Computed values

We ran r2SCAN on a nearest-neighbor Be$_{\mathrm{B}}$–O$_{\mathrm{N}}$ pair in c-boron nitride (charge 0, atom: N with 3 B at 1.52 to 1.54 Å and 1 Be at 1.63 Å, 1.6 Å from the defect) and found that its ground-state Bader charge of N is -2.25 e and its Δq$_{Bader}$(N) relative to the pristine bulk is -0.06 e.
We ran r2SCAN on r2SCAN+rVV10 geometries on an N atom (in C9H24HfN3; bonded to 2 C and Hf, and to Mo of the surface) of reacted Hf(NEtMe)4 (split into C9H24HfN3 (on Mo and O) and C3H8N (on Mo)) on Mo(110), with half a layer of O in threefold hollows (2×1) (coverage 0.55 per nm²) (remark: other products may be lower) and found that its Bader charge on N in the ground state is -1.27 e, its q$_{Bader}$(N) with the core hole (hole charge included) is -1.20 e and its core-hole-induced increase in the adsorbate's Bader electron count (overestimates CT) is 0.48.
When an N atom (in C5H16NSi2; bonded to H and 2 Si, and to Co of the surface) of reacted SiMe3(NHSiMe3) (split into C5H16NSi2 (on Co) and CH3 (on Co)) on Co(0001) (clean surface) (coverage 0.68 per nm²) is calculated with r2SCAN on r2SCAN+rVV10 geometries (remark: other products may be lower), the Bader charge on N in the ground state is -1.86 e, the q$_{Bader}$(N) with the core hole (hole charge included) is -1.57 e and the core-hole-induced increase in the adsorbate's Bader electron count (overestimates CT) is 0.60.
We ran r2SCAN on a nearest-neighbor Sc$_{\mathrm{Al}}$–Zr$_{\mathrm{Al}}$ pair in wurtzite aluminium nitride in P6$_{3}$mc, no. 186 (charge +1) and found that its q$_{Bader}$(N) averaged over 2 atoms 3.1 Å from the defect center is -2.24 e, its net atomic charge from Bader analysis for one N atom 3.5 Å from the center of the defect is -2.20 e, its net atomic charge from Bader analysis for one Al atom 3.7 Å from the center of the defect is 2.40 e, its net atomic charge from Bader analysis for one Al atom 4.1 Å from the center of the defect is 2.40 e, its net atomic charge from Bader analysis for one N atom 4.2 Å from the center of the defect is -2.39 e and its q$_{Bader}$(Al) averaged over 2 atoms 4.4 Å from the defect center is 2.40 e.
We ran r2SCAN on r2SCAN+rVV10 geometries on an N atom (bonded to 2 C and Ta, and to Si of the surface) of intact adsorbed Ta(NMe2)5 on silicon (100) surface in the 2×1 reconstruction with one fluorine atom bonded to each dimer atom (coverage 0.85 per nm²) (remark: at best metastable, as a reacted form is lower) and found that its Bader charge on N in the ground state is -1.44 e, its q$_{Bader}$(N) with the core hole (hole charge included) is -1.29 e and its core-hole-induced increase in the adsorbate's Bader electron count (overestimates CT) is 0.22.
When a surface N atom (bonded to 2 H and Si, and to Zr of the adsorbate; level with the adsorbate-free surface's top heavy atom; one of 2 alike) beside intact adsorbed ZrCl4 on NH$_{2}$-, OH- and NH-terminated amorphous Si$_{2}$N$_{2}$O (1.7, 3.4 and 3.4 per nm², respectively) (coverage 0.85 per nm²) is calculated with r2SCAN on r2SCAN+rVV10 geometries (remark: one small patch, and a learned potential made the glass; the surface is metastable, as it has a lower form), the Bader charge on N in the ground state is -1.62 e and the q$_{Bader}$(N) with the core hole (hole charge included) is -1.43 e.
When an N atom (bonded to 2 C and Hf; one of 2 alike) of intact adsorbed HfCp(NMe2)3 on Al(111) (clean surface) (coverage 0.91 per nm²) is calculated with r2SCAN on r2SCAN+rVV10 geometries, the Bader charge on N in the ground state is -1.28 e and the initial-state ΔBE(N 1s) range across like atoms (max − min) is 0.17 eV.
We ran r2SCAN on r2SCAN+rVV10 geometries on an N atom (in a molecule with no bond to the surface; bonded to H, N and C; donating an H bond to O) of intact adsorbed benzotriazole on (0001)-oriented α-Al$_{2}$O$_{3}$ with its surface hydroxylated to 15.3 bridging OH per nm² (coverage 0.73 per nm²) and found that its Bader charge on N in the ground state is -0.87 e, its q$_{Bader}$(N) with the core hole (hole charge included) is -0.95 e and its core-hole-induced increase in the adsorbate's Bader electron count (overestimates CT) is 0.10.
We ran r2SCAN on Mo$_{\mathrm{i}}$ in wurtzite gallium mononitride in P6$_{3}$mc, no. 186 (charge +4) and found that its net atomic charge from Bader analysis for one N atom 1.8 Å from the center of the defect is -1.28 e, its q$_{Bader}$(N) averaged over 2 atoms 2.2 Å from the defect center is -1.58 e, its q$_{Bader}$(N) averaged over 2 atoms 2.3 Å from the defect center is -1.59 e, its net atomic charge from Bader analysis for one Ga atom 2.4 Å from the center of the defect is 1.50 e, its q$_{Bader}$(Ga) averaged over 4 atoms 2.6 Å from the defect center is 1.57 e and its net atomic charge from Bader analysis for one N atom 2.9 Å from the center of the defect is -1.61 e.
We ran r2SCAN on r2SCAN+rVV10 geometries on a surface N atom (bonded to 3 Si; 2.0 Å below the adsorbate-free surface's top heavy atom; one of 2 alike) beside intact adsorbed CO on pristine (10-10) facet of β-phase Si$_{3}$N$_{4}$ (coverage 0.76 per nm²) (remark: a bond of the surface opens) and found that its Bader charge on N in the ground state is -2.31 e and its q$_{Bader}$(N) with the core hole (hole charge included) is -1.75 e.
When an N atom (in C4H12NO3Si; bonded to 2 C and Si) of the adsorbed product of the step O-SiH2(NEt2)* + O3 → O-SiH2(NEtCHMe-OOOH)* (earlier: SiH2(NEt2)2 binds at O-H and loses NEt2 as HNEt2) on α-cristobalite SiO2(101) with 4.9 single silanols per nm² (coverage 0.61 per nm²) is calculated with r2SCAN on r2SCAN+rVV10 geometries (remark: the product may have lower forms), the Bader charge on N in the ground state is -1.55 e, the q$_{Bader}$(N) with the core hole (hole charge included) is -1.33 e and the core-hole-induced increase in the adsorbate's Bader electron count (overestimates CT) is 0.09.